First-principles data

With HSE06, we obtain for Cd<sub>Si</sub> in α-trisilicon tetranitride (6c Wyckoff site, 4 N neighbors, mean distance 1.73 Å) (remark: this charge state isn't settled) a Cd–N nearest-neighbour bond length for charge +2 of 2.21 Å, a distance of the Cd atom from the lattice site, charge +2 of 2.58 Å, a Cd–N nearest-neighbour bond length for charge 0 of 2.03 Å, a distance of the Cd atom from the lattice site, charge 0 of 0.07 Å, a Cd–N nearest-neighbour bond length for charge -1 of 2.04 Å and a distance of the Cd atom from the lattice site, charge -1 of 0.06 Å. With HSE06, we obtain for Cd<sub>Al</sub> in monoclinic ordered Ga<sub>0.125</sub>Al<sub>0.875</sub>N [Cm, No. 8] (ordered alloy, Wyckoff position 2a, coordinated by 4 N at an average distance of 1.90 Å) a Cd–N nearest-neighbour bond length for charge +1 of 2.09 Å, a distance of the Cd atom from the lattice site, charge +1 of 0.08 Å, a Cd–N nearest-neighbour bond length for charge 0 of 2.12 Å, a distance of the Cd atom from the lattice site, charge 0 of 0.06 Å, a Cd–N nearest-neighbour bond length for charge -1 of 2.16 Å and a distance of the Cd atom from the lattice site, charge -1 of 0.03 Å.